Simulation summary

SrRuRhB2 [I-4m2] | r2SCAN | elastic shear modulus 52.6 GPa | modulus of elasticity 133 GPa | lateral contraction ratio ν 0.27 | crystal density 6.30 g/cm³ | bulk modulus B 90.5 GPa | universal anisotropy index A^U 3.1
DyAuAl [Pnma] | r2SCAN | elastic shear modulus 49.9 GPa | modulus of elasticity 129 GPa | lateral contraction ratio ν 0.29 | crystal density 10.4 g/cm³ | bulk modulus B 104 GPa | universal anisotropy index A^U 0.26